Calculated properties

We ran HSE06 hybrid DFT on an oxygen interstitial defect adjacent to silicon on the carbon site in 4H-silicon carbide (4H polytype, charge -1, spin 1/2, on the hexagonal site of C, about Cs symmetry, nucleus: Si with 3 C at 1.86 to 1.89 Å and 1 Si at 2.22 Å, 2.22 Å from the atom with the most spin) (remark: this charge is never the stable one; the isotropic part lacks core polarization) and found that its isotropic ²⁹Si hyperfine coupling a is -180 MHz and its axial ²⁹Si hyperfine coupling b (A∥ = a + 2b) is -28.7 MHz. When a copper interstitial defect adjacent to magnesium incorporated on the silicon sublattice in quartz (silicon dioxide) [P3_221] (charge +2, spin 3/2, about C1 symmetry, nucleus: Si with 4 O at 1.59 to 1.68 Å, 1.68 Å from the atom with the most spin) is calculated with HSE06 hybrid DFT (remark: the isotropic part lacks core polarization), the isotropic ²⁹Si hyperfine coupling a is 11.2 MHz and the axial ²⁹Si hyperfine coupling b (A∥ = a + 2b) is 0.29 MHz. We ran HSE06 hybrid DFT on Au on Si's site next to interstitial vanadium (V, which isn't a vacancy) in diamond cubic Si [Fd-3m] (charge 0, spin 1, about C3v symmetry, nucleus: Si with 4 Si at 2.32 to 2.42 Å and 1 V at 2.51 Å, 2.51 Å from the atom with the most spin, mean of 3 alike) (remark: the isotropic part lacks core polarization) and found that its isotropic ²⁹Si hyperfine coupling a is 32.2 MHz and its axial ²⁹Si hyperfine coupling b (A∥ = a + 2b) is 2.13 MHz. We ran HSE06 hybrid DFT on hafnium incorporated on the silicon sublattice adjacent to aluminum incorporated on the silicon sublattice in beta-silicon nitride (charge 0, spin 1/2, about Cs symmetry, nucleus: Si with 4 N at 1.71 to 1.72 Å, 1.72 Å from the atom with the most spin) (remark: the isotropic part lacks core polarization) and found that its isotropic ²⁹Si hyperfine coupling a is 25.1 MHz and its axial ²⁹Si hyperfine coupling b (A∥ = a + 2b) is 0.36 MHz.